- a-InGaZnO (In:Ga:Zn = 3:2:1), O atom (neighbours Ga at 1.84 Å (which has 4 O), Zn at 1.96 Å (4 O), In at 2.04 Å (4 O); 2.72 Å from the defect) at an O vacancy (charge +2; the missing O was bonded to 2 In and 1 Zn; nearest metals In at 2.3 Å, In at 2.6 Å, Zn at 2.8 Å, Ga at 2.9 Å and Ga at 3.4 Å), convolved with a 1 eV broadening function, energies calibrated on the observed peak of ZnO: r2SCAN with a full core hole (remark: not checked against measurements; a learned potential made the glass) peak cross-section of the O K-edge absorption (1st of 3 peaks) 1.08 Mb, peak cross-section of the O K-edge absorption (2nd of 3 peaks) 0.93 Mb, peak cross-section of the O K-edge absorption (3rd of 3 peaks) 0.48 Mb
- amorphous Ga-Zn-O with Ga:Zn = 2:1, O atom (neighbours Ga at 1.85 Å (which has 4 O), Ga at 1.87 Å (4 O), Ga at 1.97 Å (5 O)) (the higher in binding energy of 2 such), sample 3, generated by quenching, no defect introduced, smeared by 1 eV, energy axis anchored to the peak position measured for ZnO: r2SCAN with half a core hole (remark: not checked against measurements; a learned potential made the glass) peak cross-section of the O K-edge absorption (1st of 3 peaks) 1.28 Mb, peak cross-section of the O K-edge absorption (2nd of 3 peaks) 1.47 Mb, peak cross-section of the O K-edge absorption (3rd of 3 peaks) 0.41 Mb
- amorphous In-Zn-O with In:Zn = 5:1, O atom (neighbours In at 2.07 Å (which has 5 O), In at 2.10 Å (6 O), In at 2.17 Å (6 O), In at 2.38 Å (6 O)), sample 4, generated by quenching, no defect introduced, smeared by 1 eV, energy axis anchored to the peak position measured for ZnO: r2SCAN with a full core hole (remark: not checked against measurements; a learned potential made the glass) peak cross-section of the O K-edge absorption (1st of 3 peaks) 0.99 Mb, peak cross-section of the O K-edge absorption (2nd of 3 peaks) 0.74 Mb, peak cross-section of the O K-edge absorption (3rd of 3 peaks) 0.77 Mb
- amorphous InGaZnO4 generated with a cooling rate of 270 K/ps, O atom (neighbours Ga at 1.98 Å (which has 5 O), In at 2.07 Å (4 O), In at 2.08 Å (5 O); 3.18 Å from the defect) at an O vacancy (charge +2; the missing O was bonded to 2 In, 1 Ga and 1 Zn; nearest metals In at 2.3 Å, Zn at 2.5 Å, In at 3.0 Å, Ga at 3.3 Å and Ga at 3.4 Å), convolved with a 1 eV broadening function, energies calibrated on the observed peak of ZnO: r2SCAN with a full core hole (remark: not checked against measurements; a learned potential made the glass; includes a lasting rearrangement of the glass) peak cross-section of the O K-edge absorption (1st of 3 peaks) 1.03 Mb, peak cross-section of the O K-edge absorption (2nd of 3 peaks) 0.67 Mb, peak cross-section of the O K-edge absorption (3rd of 3 peaks) 0.38 Mb
- a-InGaZnO (In:Ga:Zn = 3:1:1), O atom (neighbours Ga at 1.84 Å (which has 4 O), In at 2.17 Å (6 O), In at 2.19 Å (6 O)), sample 8, generated by quenching, no defect introduced, smeared by 1 eV, energy axis anchored to the peak position measured for ZnO: r2SCAN with a full core hole (remark: not checked against measurements; a learned potential made the glass) peak cross-section of the O K-edge absorption (1st of 2 peaks) 1.25 Mb, peak cross-section of the O K-edge absorption (2nd of 2 peaks) 0.90 Mb
- amorphous Ga-Zn oxide (Ga:Zn = 1:5), O atom (neighbours Ga at 1.79 Å (which has 4 O), Zn at 1.92 Å (3 O), Zn at 1.93 Å (4 O); 2.71 Å from the defect) at an O vacancy (charge 0; the missing O was bonded to 1 Ga and 2 Zn; nearest metals Ga at 1.6 Å, Zn at 1.6 Å, Zn at 1.7 Å, Zn at 3.2 Å and Ga at 3.3 Å), 1 eV broadening, energy scale calibrated to ZnO's measured peak: LAK with a full core hole on r2SCAN geometries (remark: not checked against measurements; a learned potential made the glass) peak cross-section of the O K-edge absorption (the only peak) 1.10 Mb
- a-InGaZnO (In:Ga:Zn = 4:2:3), O atom (neighbours Ga at 1.83 Å (which has 4 O), Zn at 2.00 Å (4 O), In at 2.11 Å (5 O); 2.72 Å from the defect) at an O vacancy (charge 0; the missing O was bonded to 2 In and 2 Zn; nearest metals Zn at 1.8 Å, In at 1.9 Å, Zn at 2.1 Å, In at 2.4 Å and Ga at 3.4 Å), convolved with a 1 eV broadening function, energies calibrated on the observed peak of ZnO: r2SCAN with a full core hole (remark: not checked against measurements; a learned potential made the glass) peak cross-section of the O K-edge absorption (1st of 5 peaks) 0.73 Mb, peak cross-section of the O K-edge absorption (2nd of 5 peaks) 0.71 Mb, peak cross-section of the O K-edge absorption (3rd of 5 peaks) 0.65 Mb, peak cross-section of the O K-edge absorption (4th of 5 peaks) 0.58 Mb, peak cross-section of the O K-edge absorption (5th of 5 peaks) 0.45 Mb
- amorphous In-Ga-O with In:Ga = 1:2, O atom (neighbours Ga at 1.87 Å (which has 4 O), Ga at 1.89 Å (4 O), Ga at 1.93 Å (4 O); 1.67 Å from the defect) at an O vacancy (charge +2; the missing O was bonded to 1 In and 2 Ga; nearest metals Ga at 2.0 Å, Ga at 2.1 Å, In at 2.2 Å, Ga at 3.3 Å and Ga at 3.5 Å), convolved with a 1 eV broadening function, energies calibrated on the observed peak of ZnO: LAK with a full core hole on r2SCAN geometries (remark: not checked against measurements; a learned potential made the glass) peak cross-section of the O K-edge absorption (1st of 2 peaks) 1.49 Mb, peak cross-section of the O K-edge absorption (2nd of 2 peaks) 1.05 Mb
- a-InGaZnO (In:Ga:Zn = 1:3:2), O atom (neighbours Ga at 1.85 Å (which has 4 O), Zn at 1.99 Å (4 O), In at 2.10 Å (5 O); 2.66 Å from the defect) at an O vacancy (charge 0; the missing O was bonded to 1 In, 1 Ga and 2 Zn; nearest metals Ga at 1.5 Å, Zn at 1.5 Å, Zn at 2.3 Å, In at 2.7 Å and Ga at 3.4 Å), convolved with a 1 eV broadening function, energies calibrated on the observed peak of ZnO: r2SCAN with half a core hole (remark: not checked against measurements; a learned potential made the glass) peak cross-section of the O K-edge absorption (1st of 3 peaks) 1.08 Mb, peak cross-section of the O K-edge absorption (2nd of 3 peaks) 1.03 Mb, peak cross-section of the O K-edge absorption (3rd of 3 peaks) 0.97 Mb
- amorphous In-Ga oxide (In:Ga = 3:1), O atom (neighbours Ga at 1.91 Å (which has 4 O), In at 2.25 Å (5 O), In at 2.26 Å (5 O), In at 2.53 Å (6 O); 3.18 Å from the defect) at an O vacancy (charge +2; the missing O was bonded to 2 In and 2 Ga; nearest metals Ga at 2.3 Å, In at 2.3 Å, Ga at 2.4 Å, In at 2.6 Å and Ga at 3.4 Å), 1 eV broadening, energy scale calibrated to ZnO's measured peak: LAK with a full core hole on r2SCAN geometries (remark: not checked against measurements; a learned potential made the glass; includes a lasting rearrangement of the glass) peak cross-section of the O K-edge absorption (1st of 2 peaks) 1.33 Mb, peak cross-section of the O K-edge absorption (2nd of 2 peaks) 0.67 Mb
- amorphous In2O3, O atom (neighbours In at 2.01 Å (which has 6 O), In at 2.10 Å (5 O), In at 2.14 Å (6 O)), sample 5, generated by quenching, no defect introduced, smeared by 1 eV, energy axis anchored to the peak position measured for ZnO: r2SCAN with half a core hole (remark: not checked against measurements; a learned potential made the glass) peak cross-section of the O K-edge absorption (1st of 2 peaks) 1.02 Mb, peak cross-section of the O K-edge absorption (2nd of 2 peaks) 0.91 Mb
- a-InGaZnO (In:Ga:Zn = 2:1:2), mean spectrum of 8 random O atoms, sample 6, generated by quenching, no defect introduced, smeared by 1 eV, energy axis anchored to the peak position measured for ZnO: r2SCAN with half a core hole (remark: not checked against measurements; a learned potential made the glass) peak cross-section of the O K-edge absorption (1st of 2 peaks) 0.92 Mb, peak cross-section of the O K-edge absorption (2nd of 2 peaks) 0.87 Mb